Simulation summary

| Formula | Space group | Theory | Result |
|---|---|---|---|
| orthorhombic Y3Pa3Ge2Si9 | Pmma | r²SCAN | ρ 6.78 g/cm³; decomposition energy (negative if stable) 21 meV/atom; cohesive energy (E_coh) 5.39 eV/atom; density of states at the Fermi energy 0.69 per eV per atom |
| hexagonal BaCoSi3O9 | P-6c2 | r²SCAN | ρ 3.96 g/cm³; cohesive energy (E_coh) 5.93 eV/atom |